Compound  Space group  System  Theory  Remark  Result
BaLi₄Sb₂  R-3m  sheared by +6.75% between the [0001] and [11-20] axes  mBJ  -  median optical transition energy E_med 3.844 eV
KNbO₃  Pm-3m  under uniaxial strain of +2% in the [001] direction  AK13  -  median optical transition energy E_med 5.128 eV
AgGaSO  C2  -  GW (G0W0 from r2SCAN)  doubtful: a label or description may not fit the structure that was computed  median optical transition energy E_med 7.318 eV
RuO₄  C2/c  under uniaxial strain of +0.75% in the [100] direction  r2SCAN+D3(BJ)  -  median optical transition energy E_med 4.703 eV; energy relative to the unstrained structure -0.015 meV/atom; tension-positive uniaxial stress 0.202 GPa
GeO2  Pbca  -  r2SCAN  -  median optical transition energy E_med 11.27 eV
ordered W₀.₇₅Mo₀.₂₅O₃  I4mm  -  LAK  -  median optical transition energy E_med 5.000 eV
WSI4  P-1  -  MS0  -  median optical transition energy E_med 2.188 eV
MoSe₂  P-6m2  -  mTASK  -  median optical transition energy E_med 4.390 eV
Sn₃PbO₈  Pm  +2% equibiaxial strain in (001)  SCAN+rVV10  -  median optical transition energy E_med 6.944 eV
MgLi2SiSe4  I-42m  -  PBEsol  -  median optical transition energy E_med 5.993 eV
trirutile ZnTa₂O₆  -  +1.5% equibiaxial strain in (100)  TASK  -  median optical transition energy E_med 8.445 eV
NiAs-type BaO  -  -0.8% equibiaxial strain in (11-20)  G0W0+BSE  -  median optical transition energy E_med 7.090 eV
quartz (SiO₂)  P3₂21  sheared by +1.2% between the [11-20] and [0001] axes  HLE17  -  median optical transition energy E_med 14.82 eV
BiPO4  I41/amd  -  HSE06+BSE  -  median optical transition energy E_med 7.977 eV
rhombohedral double perovskite Ba₂BiSbO₆  -  +0.5% equibiaxial strain in (0001)  PBEsol  -  median optical transition energy E_med 6.614 eV; energy relative to the unstrained structure 0.438 meV/atom; average in-plane stress (tensile positive) 1.096 GPa
ordered Cd₀.₂₅Mg₀.₇₅S  Pmm2  -  HSE06+BSE  -  median optical transition energy E_med 6.045 eV
MgB₂GeO₆  R-3  -  PBEsol  -  median optical transition energy E_med 11.40 eV
4H-SnS₂  -  at a pressure of 2 GPa  TASK  -  median optical transition energy E_med 6.769 eV
CaTiPb₂O₆  F-43m  -  PBEsol  -  median optical transition energy E_med 5.292 eV
Sr₂HfPtO₆  Fm-3m  at a pressure of 2.5 GPa  r2SCAN  -  median optical transition energy E_med 7.606 eV
AgSnTlS₃  Cmcm  -1.6% equibiaxial strain in (001)  PBEsol  -  median optical transition energy E_med 2.545 eV; energy relative to the unstrained structure 2.090 meV/atom; average in-plane stress (tensile positive) -0.811 GPa
ordered RbTe₀.₇₅Se₀.₂₅  Pm  in the Cs₄Te₃Se lattice  r2SCAN  -  median optical transition energy E_med 5.063 eV
Li₂CuPS₄  I-42m  -  r2SCAN  -  median optical transition energy E_med 6.521 eV
KBi₂NbO₆  R3  -  r2SCAN  -  median optical transition energy E_med 6.181 eV
Cs2Cu2ZrTe4  C222  -  r2SCAN  -  median optical transition energy E_med 4.284 eV
Ba₂AgLiTe₂F₂  P-4m2  -  PBEsol  -  median optical transition energy E_med 4.783 eV
Cs₅AuO₂Te  P4/mmm  -  r2SCAN  -  median optical transition energy E_med 6.078 eV
AuInS₂  Pna2₁  -  r2SCAN  -  median optical transition energy E_med 5.244 eV
Cu2SiSe3  Cc  -  r2SCAN  -  median optical transition energy E_med 3.841 eV; total energy with respect to the Imm2-ordered phase -8.114 meV/atom
YbI₂  Pnnm  -  EV93  4f levels left out  median optical transition energy E_med 7.283 eV
Sc₆TeO₁₂  R-3  at a pressure of 4 GPa  r2SCAN  -  median optical transition energy E_med 8.757 eV
K₅H₄F  R-3m  -  PBEsol  -  median optical transition energy E_med 6.380 eV